r2SCAN gives Li2PdAuCd4 (space group P4/mmm) a plasma frequency of 7.52 eV, a rms Fermi velocity of 11.5 ×10⁵ m/s, a resistivity times mean free path of 10.3 ×10⁻¹⁶ Ω m², a lowest plasma frequency of 7.38 eV, a highest plasma frequency of 7.60 eV and a resistivity times mean free path along best axis of 10.0 ×10⁻¹⁶ Ω m². r2SCAN predicts that intermetallic V₅Mn₄Fe (space group P4/mmm) has a plasma frequency of 4.14 eV, a rms Fermi velocity of 3.65 ×10⁵ m/s, a resistivity times mean free path of 12.4 ×10⁻¹⁶ Ω m², a lowest plasma frequency of 4.09 eV, a highest plasma frequency of 4.24 eV and a resistivity times mean free path along best axis of 12.3 ×10⁻¹⁶ Ω m². r2SCAN+rVV10 gives strontium silver antimonide (SrAg₃Sb₂) (space group C2/m) a plasma frequency of 2.71 eV, a rms Fermi velocity of 5.20 ×10⁵ m/s, a resistivity times mean free path of 39.6 ×10⁻¹⁶ Ω m², a lowest plasma frequency of 1.50 eV, a highest plasma frequency of 3.24 eV and a resistivity times mean free path along best axis of 29.7 ×10⁻¹⁶ Ω m². r2SCAN predicts that ScZrAu2 (space group P4/mmm) has a plasma frequency of 4.68 eV, a rms Fermi velocity of 5.15 ×10⁵ m/s, a resistivity times mean free path of 12.5 ×10⁻¹⁶ Ω m², a lowest plasma frequency of 3.11 eV, a highest plasma frequency of 5.29 eV and a resistivity times mean free path along best axis of 9.88 ×10⁻¹⁶ Ω m².